{"compound": "Ni2Cu5(1 0 0) slab", "space_group": "C2/m", "system": "film thickness 4.0 Å", "method": "AM05", "work function [eV]": 4.44}